Calculated properties

| formula | symmetry | theory | remark | formation energy [eV/atom] | expt. |
|---|---|---|---|---|---|
| Fe5Al2 | R-3m | HSE06 | doubtful | -0.17 | - |
| Ca2InO3F | P4/nmm | optB86b-vdW | doubtful: it includes the strain energy of another functional's geometry | -2.70 | - |
| ZrW2S6 | C2/m | vdW-DF2 | - | -1.02 | - |
| Au₃Ba₂Si | Pmm2, orthorhombic | r²SCAN | - | -0.72 | - |
| Sn2OH2 | C2/m | r²SCAN | doubtful: it includes the strain energy of another functional's geometry | -0.29 | - |
| SrMg5 | P6/mmm | r2SCAN+SOC | - | -0.05 | - |
| ordered InP₀.₁₂₅As₀.₇₅Sb₀.₁₂₅ | R3m, rhombohedral | LDA | doubtful: it includes the strain energy of another functional's geometry | -0.17 | - |
| Sc3SbGa4O12 | P2 | r²SCAN | - | -2.58 | - |
| Al₄Ni₂IrCu | Pmm2, orthorhombic | MS-B86bl | - | -0.66 | - |
| In₆BAs₇ | R3m, rhombohedral | r²SCAN | - | -0.18 | - |
| TiW₄Ta₂ | R-3m, rhombohedral | optB88-vdW | doubtful: it includes the strain energy of another functional's geometry | -0.05 | - |
| Ba2HfFeO6 | Fm-3m | PBEsol | doubtful | -2.70 | - |
| MoCl₃ | R-3c, rhombohedral | LDA | not the ground state; doubtful: a missing or small moment may come from starting with too little spin, or none | -0.99 | MoCl3 (phase not stated): formation enthalpy -94 kcal/mol, or -1.02 eV/atom |
| Ba6Na2CdIn3 | Immm | r²SCAN | doubtful: it includes the strain energy of another functional's geometry | -0.35 | - |
| Zn₂WTi₃ | P4/mmm, tetragonal | PET-MAD-S 1.6 (machine-learned potential) | - | -0.17 | - |
| Ge₇SSe₅Te | R3m, rhombohedral | LDA | doubtful: it includes the strain energy of another functional's geometry | -0.21 | - |